Within rev-vdW-DF2//r²SCAN+rVV10, the reaction H(g) + Br* → HBr(g) (abstraction by a radical) at a surface Si atom on Si(111)-Br surface (cell cross-section 1.15 nm² parallel to the surface) (remark: r2SCAN+rVV10 missed its lab check on barriers) is found to have an overall activation energy, largest rise from any state to a later one, with desorption included of 0.30 eV.